DFT results

| Compound | Symmetry | Case | Method | C44 [GPa] | Poisson's ratio (Voigt–Reuss–Hill average) | Polycrystalline longitudinal elastic wave velocity v_l [km/s] | Speed of sound (shear waves, polycrystal) [km/s] | Debye temperature derived from elastic moduli [K] |
|---|---|---|---|---|---|---|---|---|
| BaPdAuGa | R3m | on the lattice of BaPdCuGa | SevenNet-0 (machine-learned potential) | 20.44 | 0.367 | 3.464 | 1.589 | 185.6 |